## face-centered cubic Rh
DFT-PBE results
unit cell dimension a: 3.829 angstrom
mass per unit volume: 12.18 g/cm³
avg. NN distance r_NN: 2.708 angstrom
lab value: a = 3.804 Å (cF4), density 12.41 g/cm³ (wrought metal)

## CrSiTe3, two-dimensional crystal
RPBE results
largest local spin magnetic moment μ_spin: 2.832 μ_B